Simulation summary

formula & symmetry & system & method & remark & surface energy γ [J/m²] \\
\hline
VMoMnFeAl & R3m & (11-20) surface, 8.1 Å film & SevenNet-0 (machine-learned potential) & - & 2.2 \\
tetragonal Ga$_2$PdPtLa & P4/nmm, tetragonal & (100) facet, 6.5 Å thick & PET-OMat-S (machine-learned potential) & - & 1.0 \\
Cs2NaVO4 & P21/m & (010) surface, 12.3 Å film & PET-OMAD-S (machine-learned potential) & - & 0.3 \\
MnBiS2Br & C2/m & (100) surface, 12.5 Å film & DFT-r2SCAN & not the ground state & 0.4 \\